amorphous SiO2 with 4.1 OH/nm², reaction O-H* + CCTBA → O-Co2(CO)6(C6H10·H)* (CCTBA = dicobalt hexacarbonyl tert-butylacetylene) at a full inhibitor layer of (dimethylamino)trimethylsilane (bound by SiMe3(NMe2) + H* → SiC3H9* + C2H7N; 2.8 per nm²), 1.45 nm² of surface per supercell
functional: r2SCAN+rVV10
remark: not checked against measurements; a structure isn't fully relaxed; from a constrained structure, not a true saddle; one patch of a glass that a learned potential made; other bonds change too; the slab has a lower form
transition-state energy referenced to the reactants at infinite separation: 3.63 eV
activation energy from the adsorbed state: 4.26 eV
ΔE‡ shift of the TS level by the inhibitor (inhibited − uninhibited, best site on each): 3.28 eV